Simulation summary

single Ta adatom on monolayer h-BN under 1.5% of biaxial tension by r2SCAN+rVV10 (remark: functionals disagree on its spin) -> shortest adatom–N bond length at the saddle point of the hop with the lowest activation energy 2.35 angstrom, perpendicular height at the transition state for the most favourable hop, referenced to the clean surface's highest atom 2.17 angstrom, net Bader charge at the saddle point of the lowest-energy hopping path 0.32 e, size of the adatom's Hirshfeld spin moment at the activated state of the easiest hop 2.44 μ_B
lone Zr ad-atom directly on GaN(10-10), with no layer in between by r2SCAN+rVV10 -> shortest adatom–N bond length at the saddle point of the hop with the lowest activation energy 1.86 angstrom, perpendicular height at the transition state for the most favourable hop, referenced to the clean surface's highest atom 1.69 angstrom, net Bader charge at the saddle point of the lowest-energy hopping path 1.22 e, size of the adatom's Hirshfeld spin moment at the activated state of the easiest hop 1.24 μ_B